DFT results

According to rev-vdW-DF2, adsorbed MoO2(C2H5)I on Mo(110) has a shortest adsorbate-surface Mo-Mo bond length of 2.48 Å, a nearest-neighbour C_ads–Mo_surf distance of 2.60 Å, a nearest-neighbour I_ads–Mo_surf distance of 2.90 Å, a nearest-neighbour O_ads–Mo_surf distance of 2.09 Å, a max. Mo-C bond length (adsorbate) of 2.53 Å and a C-C bond length of the adsorbed species of 1.52 Å.